First-principles data

Formula & Space group & Method & Interband ε2 (3 eV) & Interband ε2 (5 eV) \\
\hline
MgPtZr & No. 62 & r2SCAN & 10 & 8.3 \\